compound; space group; system; functional; result
Sc3RhCu2; P-3m1; (10-10) surface, 11.8 Å film; PBEsol; density of electronic states g(E) within roughly 0.2 eV on either side of the Fermi level 0.753 states/eV per atom
Rb2HfCl6; -; (10-11) film, about 12 Å thick ({111} on the underlying cubic axes), with Tl for the outermost Rb; HSE12; calculated energy band gap 5.57 eV